First-principles data

PBEsol predicts that Ba2 O6 Ti1 Zr1 (P4/mmm, no. 123) (under uniaxial strain of +0.5% in the [001] direction) (remark: doubtful) has a me* of 0.67 mₑ.

mBJ predicts that GaAlO3 (Cm) (-3% biaxial strain in the (001) plane, other dimensions held) has a me* of 0.40 mₑ.

r2SCAN+D3(BJ) gives ideal β-cristobalite GeO₂ a me* of 0.33 mₑ.

GFN1-xTB (tight binding) gives Pb1 Si9 (I4̄, no. 82) (remark: doubtful: the gap is so narrow that the bands may be inverted) a me* of 0.65 mₑ.

PBE predicts that Se1 Te1 Zn2 (P3m1, no. 156) ((101̄0) biaxial strain, ε∥ = +2%, ε⊥ = 0) (remark: doubtful: the gap is so narrow that the bands may be inverted) has a me* of 0.06 mₑ.

GLLB-SC gives Ge1 N8 Si3 Sn1 Zr1 (R3m, no. 160) a me* of 0.22 mₑ.

PBE gives Sc3In3AlN7 (Cm) (+1% biaxial strain in the (001) plane) a me* of 0.48 mₑ.

PBE+D3(BJ) predicts that HfSeS (P3m1) has a me* of 0.50 mₑ.

PW91 predicts that In1 N6 Sc5 (P2/m, no. 10) (under uniaxial strain of +2% in the [010] direction) has a me* of 0.30 mₑ.

PBEsol gives defect chalcopyrite CdAl₂S₄ (I4̄, no. 82) a me* of 0.25 mₑ.

PBEsol predicts that Cd1 Se2 Zn1 (P3m1, no. 156) (+3% [11̄00]/[0001] shear strain) (remark: doubtful: the differences between the cells may be largely numerical noise or rounding) has a me* of 0.07 mₑ.

PBEsol gives 2H-SiC (P63mc) (+2.4% biaxial strain in the (10-10) plane, other dimensions held) a me* of 0.36 mₑ. Experimentally, unstrained SiC (α, P63mc) has an electron mass of 0.6 m_e (averaged effective mass).

PW91 predicts that Cs2 Se2 Te1 (Cmc2₁, no. 36) (under uniaxial strain of +0.8% in the [010] direction) has a me* of 0.54 mₑ.

r²SCAN predicts that In3Ga2Al3P8 (Cm) (+0.75% biaxial strain in the (001) plane) (remark: doubtful) has a me* of 0.43 mₑ.

PBEsol gives monoclinic NiP₂ (C2/c, no. 15) ((100) biaxial strain, ε∥ = +1.6%, ε⊥ = 0) (remark: doubtful: the k-points may have missed a band edge, or a crossing of bands) a me* of 0.85 mₑ.

LDA (VWN) gives Br4 Mg1 Sr1 (R3̄m, no. 166) a me* of 0.28 mₑ.

LDA gives SnPtS4 (P-3m1) a me* of 0.39 mₑ.

PBE gives Al1 Ga1 N4 Sc2 (R3m, no. 160) (at 6 gigapascals) a me* of 0.38 mₑ.

LAK predicts that O3 Ti1 Zn1 (C2/m, no. 12) has a me* of 1.39 mₑ.

PBE gives tetragonal BaTiO₃ (under uniaxial strain of -3% in the [001] direction) a me* of 0.63 mₑ. As measured, BaTiO3 (P4mm) has an electron mass of 6.5 m_e (n-type).

PBE+D3(BJ)+U predicts that Cd1 Mg1 S4 Zn2 (P3m1, no. 156) (under uniaxial strain of -0.75% in the [112̄0] direction) has a me* of 0.20 mₑ.

optB88-vdW predicts that F1 N1 Sr2 (R3̄m, no. 166) has a me* of 0.33 mₑ.

GLLB-SC predicts that Cd5 Pb1 S2 Se4 (Cm, no. 8) (ε = +1.5% along [010], all other strain components zero) has a me* of 0.22 mₑ.

r2SCAN+D3(BJ) predicts that Na4SSe (P4/mmm) (+1% biaxial strain in the (001) plane) has a me* of 0.29 mₑ.